Simulation summary

Q: What does DFT (r2SCAN) give for monoclinic Zr4Li6S11 (#12)?
A: The optical permittivity ε_opt is 6.78, the minimum optical phonon frequency at q = 0 is 41 cm^-1, the ω_max(Γ) with LO–TO splitting is 392 cm^-1 and the average polar-mode frequency ⟨ω⟩ is 127 cm^-1.

Task: estimate the DFT (r2SCAN) result for orthorhombic Ga2Ba5Se8 (#64).
Answer: optical permittivity ε_opt 5.69

Q: What does DFT (r2SCAN) give for SrUO4 (R-3m)?
A: The optical permittivity ε_opt is 5.63, the minimum optical phonon frequency at q = 0 is 126 cm^-1, the ω_max(Γ) with LO–TO splitting is 751 cm^-1, the lowest polar phonon frequency is 126 cm^-1 and the static birefringence is 1.17.

Q: What does DFT (r2SCAN) give for monoclinic Sr3As14 (#14)?
A: The optical permittivity ε_opt is 10.38.

Task: estimate the DFT (r2SCAN) result for tetragonal In2ScP3S12 (#82).
Answer: optical permittivity ε_opt 5.39

Task: estimate the DFT (r2SCAN) result for KSbTe2 (C2/c).
Answer: optical permittivity ε_opt 7.90

Q: What does DFT (r2SCAN) give for rhombohedral GaLuF6 (#148)?
A: The optical permittivity ε_opt is 2.10, the minimum optical phonon frequency at q = 0 is 97 cm^-1 and the ω_max(Γ) with LO–TO splitting is 636 cm^-1.

Task: estimate the DFT (r2SCAN) result for monoclinic AlBS3 (#9).
Answer: optical permittivity ε_opt 5.39, minimum optical phonon frequency at q = 0 124 cm^-1, ω_max(Γ) with LO–TO splitting 774 cm^-1 and average polar-mode frequency ⟨ω⟩ 276 cm^-1